First-principles data

Calculations on an O atom (bonded to 2 Ga and 1 Zn at 1.79 to 1.96 Å) in amorphous In-Ga-Zn-O (In:Ga:Zn = 1:4:1) (defect-free, melt-quenched sample 7) with LAK on r2SCAN geometries (remark: such values missed their lab check; a learned potential made the glass) yield a quadrupole coupling C_Q of ¹⁷O of 4.74 MHz. With HSE06 hybrid DFT, we obtain for a Ge dangling bond (backed by two Ge and one Si) with added NH2 near the interface of SiO2 on relaxed Si0.25Ge0.75(001) (0.5 Å into the Si0.25Ge0.75 from interface 2) (remark: one site in one model; the site was built around H, so may be tight; a lower structure may be missing; not checked against measurements) a passivation reaction energy (negative if exothermic) exchanging atoms with N2 molecules and H2 molecules (Fermi level at mid-gap of Si0.25Ge0.75) of -1.04 eV and a passivation reaction energy (negative if exothermic) from NH3, releasing 1/2 H2 (Fermi level at mid-gap of Si0.25Ge0.75) of 0.07 eV. With LC-ωPBE-D3(BJ)/SMD//B3LYP-D4, we obtain for the Si(CH3)2-O Si-O bond of the ring Si(CH3)2O(SiH2O) (a low-k organosilicate cluster model) cleaved by HF2⁻ in water (with 3 extra explicit water molecules and 1 M etchant, via an associative route) (remark: this method missed its lab check; the change with temperature is unreliable) a log10 of the Eyring rate per bond in s⁻¹ (80 °C, 1 mol/L of etchant) of 5.5. Calculations on the complex formed by a substitutional cadmium impurity at the gallium site and a fluorine interstitial defect in hexagonal gallium nitride (charge -1, C1 but nearly Cs symmetry, local vibrational mode: the highest of 8, mostly of atoms other than the defect's F) with r2SCAN meta-GGA yield an isotope shift of the harmonic wavenumber (¹⁵N in place of ¹⁴N at an N 2.34 Å from the defect's F) of -23.1 cm-1.